First-principles data

Within DFT-r2SCAN, hexagonal As<sub>2</sub>CaO<sub>6</sub> in P6<sub>3</sub>/mcm is found to have a temperature derivative of the energy gap near 300 K at constant lattice parameters, from r2SCAN lattice dynamics of -0.769 meV/K.

Within DFT-r2SCAN, monoclinic O<sub>4</sub>SbY in P2/c is found to have a temperature derivative of the energy gap near 300 K at constant lattice parameters, from r2SCAN lattice dynamics of -0.929 meV/K.

Within DFT-r2SCAN, orthorhombic K<sub>2</sub>Se<sub>3</sub> in Cmc2<sub>1</sub> is found to have a temperature derivative of the energy gap near 300 K at constant lattice parameters, from r2SCAN lattice dynamics of -0.675 meV/K.